Calculated properties

Compound & Symmetry & System & Functional & Remark & Formation energy [eV/atom] \\
\hline
monoclinic Hg4SSeTe2 & Pm, #6 & - & r²SCAN+rVV10 & doubtful: it includes the strain energy of another functional's geometry & -0.15 \\
rhombohedral PbZnTe2 & R-3m, #166 & - & RPBE & doubtful: it includes the strain energy of another functional's geometry & -0.26 \\
Ba2ZrTiO6 & P4mm & started as P4mm & MACE-MPA-0 (machine-learned potential) & - & -3.30 \\
monoclinic InGaSb2 & Cm, #8 & chemically ordered, P1 & MACE-MPA-0 (machine-learned potential) & - & -0.13 \\